Calculated properties

Within rev-vdW-DF2, the reaction Rh(EtCp)(cod)* → Rh(cod)* + (EtCp)* on Rh(111) precovered with 5.7 NH per nm² (1.57 nm² cell, cod: 1,5-cyclooctadiene) (remark: the saddle is mainly another motion than the bond's breaking) is found to have a Rh-C bond length in the transition state (breaking bond) of 2.23 Å, an abs(ν_imag) at the TS, rigid slab of 53 1/cm, a net atomic Bader charges summed over the adsorbate in the transition state of -0.12 e and a ZPE correction to the forward barrier of -0.18 eV.